formula & symmetry & system & theory & ionization potential [eV] \\
\hline
ordered Ba$_{1.5}$Ca$_{0.5}$Si (010) surface & Ibam & terminated by Ba over Si, from the bulk band edges & DFT-r2SCAN & 1.82 \\
ScFe$_{2}$F$_{9}$ (0001) surface & P-3m1 & terminated by a half-occupied layer of F over Fe, from the bulk band edges & r2SCAN+U & 11.31 \\
anti-Ruddlesden–Popper Ca$_{4}$As$_{2}$O (001) surface & - & terminated by Ca over As, from the bulk band edges & DFT-HSE06 & 3.95 \\
double perovskite MoMgBa$_{2}$O$_{6}$ (100) surface & - & terminated by MgMoO$_{4}$ over O, from the bulk band edges & DFT-r2SCAN & 6.60 \\
NbNaO$_{2}$F$_{2}$ (100) surface & P2$_{1}$/c & terminated by F over Na, from the bulk band edges & DFT-r2SCAN & 7.41 \\
Al$_{3}$YN$_{4}$ (31-3) surface & Cm & terminated by N over YAl$_{3}$N$_{2}$, from the bulk band edges & DFT-HSE06 & 4.87 \\
CsOH·3H$_{2}$O (10-1) surface & P2$_{1}$/c & terminated by H over CsH, from the bulk band edges & DFT-HSE06 & 6.79 \\
Sr$_{2}$SiS$_{4}$ (001) surface & P2$_{1}$/m & terminated by Sr over S, from the bulk band edges & DFT-r2SCAN & 4.49 \\
RhSr$_{2}$F$_{7}$ (102) surface & P2$_{1}$/c & terminated by 4 F over F, from the bulk band edges & DFT-HSE06 & 8.22 \\
C14H16CuN6S2 & Cmc21 & (110) surface, ending in H over H (out of H2S), C, 2 H, N, HS (out of H2S) and 2 C, from the bulk band edges & DFT-HSE06 & 5.85 \\
Sn$_{2}$SiS$_{4}$ (010) surface & P2$_{1}$/c & terminated by S over S and S, from the bulk band edges & r2SCAN+rVV10 & 6.01 \\
hexagonal elpasolite Cs2NaAlF6 & R-3m & (0001) surface, ending in half a plane of Na over Cs, from the bulk band edges & DFT-r2SCAN & 6.57 \\
CdSiN2 & I-42d & (110) surface, ending in N over CdSi, from the bulk band edges & DFT-HSE06 & 6.42 \\
K$_{3}$O$_{3}$N (310) surface & I4cm & terminated by O over a half-occupied layer of N and K, from the bulk band edges & DFT-r2SCAN & 2.61 \\
LaFeN2 & P3121 & (01-12) surface, ending in N over N and FeN, from the bulk band edges & DFT-HSE06 & 4.85 \\
CoMg$_{2}$H$_{5}$ (201) surface & P4/nmm & terminated by 2 H (out of CoH$_{4}$) over a half-occupied layer of Mg$_{2}$H$_{2}$, CoH$_{2}$ (out of CoH$_{4}$) and 2 Mg, from the bulk band edges & DFT-HSE06 & 3.96 \\